Calculated properties

Calculations on Pd2TiZr(110) (P4/mmm, #123) (t_film = 6.5 Å) with HSE06 (remark: doubtful: it includes the strain energy of another functional's geometry) yield a surface energy of 1.57 J/m2. With PBEsol, we obtain for ClNU(100) (P4/nmm, #129) (t_film = 11.4 Å) a surface energy of 1.02 J/m2. Calculations on zeta′-Au5Sn(10-10) (t_film = 4.4 Å) with PBEsol yield a surface energy of 0.97 J/m2. Calculations on the (11-20) surface of In4N3As (P3m1) (7.3 Å film) with PBEsol yield a surface energy of 0.73 J/m2. With PBEsol, we obtain for CoCr2Ge(110) (F-43m, #216) (t_film = 4.0 Å) (remark: doubtful) a surface energy of 2.03 J/m2. With MACE-MPA-0 (machine-learned potential), we obtain for GeMnY(101) (P4/nmm, #129) (t_film = 10.3 Å) a surface energy of 1.28 J/m2. With PET-OMAD-S (machine-learned potential), we obtain for IrLuSn(10-10) (P-62m, #189) (t_film = 19.3 Å) a surface energy of 1.56 J/m2. Calculations on CNSc4(010) (C2/m, #12) (t_film = 8.1 Å) with r²SCAN yield a surface energy of 1.97 J/m2. Calculations on the (10-10) surface of MgCuAs (P63mc) (17.7 Å film) with BEEF-vdW (remark: doubtful: it includes the strain energy of another functional's geometry) yield a surface energy of 0.96 J/m2. Calculations on the (10-10) surface of Y3NiAl3Ge2 (P-62m) (6.0 Å film) with HSE06 (remark: doubtful: it includes the strain energy of another functional's geometry) yield a surface energy of 1.24 J/m2. Calculations on CrMo(010) (Cmmm, #65) (t_film = 12.8 Å) with PET-OMat-S (machine-learned potential) yield a surface energy of 2.70 J/m2. Calculations on AlAsGaSb(010) (Cm, #8) (t_film = 8.0 Å) with HSE06 (remark: doubtful: it includes the strain energy of another functional's geometry) yield a surface energy of 0.43 J/m2. Calculations on Pt5Rh(110) (P4/mmm, #123) (t_film = 7.8 Å) with SCAN+rVV10 (remark: doubtful: it includes the strain energy of another functional's geometry) yield a surface energy of 2.51 J/m2. Calculations on CoCu6Ni(11-20) (R3m, #160) (t_film = 5.0 Å) with r²SCAN yield a surface energy of 2.00 J/m2. Calculations on BiPSc2(11-20) (P63/mmc, #194) (t_film = 7.6 Å) with PET-OMat-S (machine-learned potential) yield a surface energy of 1.02 J/m2. Calculations on the (110) surface of Ta3MoSi2 (Fmm2) (6.5 Å film) with PET-OMat-S (machine-learned potential) yield a surface energy of 2.37 J/m2. With PBEsol, we obtain for Ba2F6Mg(10-10) (P-3m1, #164) (t_film = 19.9 Å) a surface energy of 0.62 J/m2. With PBEsol, we obtain for BiO5RbSr2(100) (Immm, #71) (t_film = 8.5 Å) a surface energy of 0.65 J/m2. Calculations on P2Sr3(10-10) (P-3m1, #164) (t_film = 13.2 Å) with PBEsol yield a surface energy of 1.09 J/m2. With PBEsol, we obtain for AlAsGa2Se3(010) (Cm, #8) (t_film = 3.9 Å) a surface energy of 0.41 J/m2. With HSE06, we obtain for BNi6Sn2(111) (Fm-3m, #225) (t_film = 4.3 Å) (remark: doubtful: it includes the strain energy of another functional's geometry) a surface energy of 1.49 J/m2. Calculations on the (100) surface of CaAu2Al (Pnma) (11.2 Å film) with vdW-DF2 (remark: doubtful: it includes the strain energy of another functional's geometry) yield a surface energy of 0.82 J/m2. With PBEsol, we obtain for Ge2Ir2LaMg(10-10) (P-3m1, #164) (t_film = 7.5 Å) a surface energy of 1.70 J/m2. Calculations on Hf4S(001) (P2/c, #13) (t_film = 11.4 Å) with r²SCAN yield a surface energy of 2.16 J/m2.